First-principles data

| Formula | Symmetry | System | Method | Remark | Result |
|---|---|---|---|---|---|
| CoNiGeSi | Pmn21 | +2.4% uniaxial strain along [010], other dimensions held | PBE | - | density of states N(E) averaged over approximately E$_{F}$ ± 0.2 eV 0.426 states/eV per atom; energy relative to the unstrained structure 5.602 meV per atom; longitudinal stress in uniaxial tension (+) or compression (−) 5.614 GPa |
| Hf$_{4}$Mo$_{2}$CN$_{5}$ | P-3m1, #164 | - | PET-OMAD-S (machine-learned potential) | - | c$_{44}$ 122.9 GPa; Poisson's ratio (Hill) 0.291; longitudinal wave velocity of the polycrystalline aggregate 5.974 km/s; shear sound speed (polycrystalline) 3.241 km/s; Debye temperature derived from elastic moduli 485.4 K |
| Ti4Si3Ge | Pmmm | +2% biaxial strain in the (010) plane, other dimensions held | PBEsol | - | mean NN distance 2.668 Å; shortest Si nearest-neighbour distance 2.649 Å; distance from silicon to the furthest atom in its first coordination sphere 2.890 Å |
| BaSrZr$_{2}$O$_{6}$ | R3m, #160 | - | HSE03 | - | calculated direct band gap 4.696 eV |
| SnSi$_{5}$ | P3m1, #156 | - | GFN1-xTB (tight binding) | - | bulk modulus B 76 GPa |
| Ga$_{2}$AlPAs$_{2}$ | I-4m2, #119 | uniaxial strain ∥ [100]: +0.75% | PET-OMAD-S+D3(BJ) (machine-learned potential) | - | energy relative to the unstrained structure 0.396 meV per atom; longitudinal stress in uniaxial tension (+) or compression (−) 0.791 GPa |
| beta-germanium nitride | P6$_{3}$/m, #176 | biaxially strained by +1.5% in the (0001) plane | PBEsol | - | mean in-plane stress (negative in compression) 5.969 GPa |
| GaAlBAs$_{3}$ | P3m1, #156 | - | PET-MAD-S 1.6 (machine-learned potential) | without LO-TO splitting | ω$_{max}$(Γ) 620 cm^-1 |